Simulation summary

## gas-phase dissociation SiH3(dmae)⁺ (rearranged) → SiH2(dmae) + H⁺, dmae: 2-dimethylaminoethoxo
ωB97M-V//ωB97X-D3(BJ) results
remark: not checked against measurements
dissociation energy at 0 K: 9.69 eV

## the gas-phase dissociation ICN⁺ → CN⁺ + I, parent molecule: cyanogen iodide
ωB97M-V//ωB97X-D3(BJ) results
remark: not checked against measurements
dissociation energy at 0 K: 6.58 eV

## gas-phase reaction HfCl₂(OH)₂⁻ → HfCl₂(OH) + OH⁻
ωB97M-V//ωB97X-D3(BJ) results
remark: not checked against measurements
dissociation energy at 0 K: 4.24 eV

## fragmentation pathway [TiCl(NH₂)]⁺ → Ti(NH₂) + [Cl]⁺ (gas phase)
ωB97M-V//ωB97X-D3(BJ) results
remark: not checked against measurements
dissociation energy at 0 K: 10.90 eV

## gas-phase dissociation SnH2Br⁺ → SnH2⁺ (as loosely held pieces) + Br
ωB97M-V//ωB97X-D3(BJ) results
remark: not checked against measurements
dissociation energy at 0 K: 2.26 eV

## gas-phase cleavage of Ru(C₆H₆)(C₄H₆)⁺ into Ru(C₄H₆) and C₆H₆ with charge retention on C₆H₆, ligand: butadiene
ωB97M-V//ωB97X-D3(BJ) results
remark: not checked against measurements
dissociation energy at 0 K: 5.77 eV

## removal of one neutral chlorine atom from SnClBr⁺ in vacuum to leave SnBr⁺
ωB97M-V//ωB97X-D3(BJ) results
remark: not checked against measurements
dissociation energy at 0 K: 1.28 eV

## gas-phase dissociation Au(PMe3)⁻ (in loosely held pieces) → Au⁻ + PMe3
ωB97M-V//ωB97X-D3(BJ) results
remark: not checked against measurements
dissociation energy at 0 K: 0.42 eV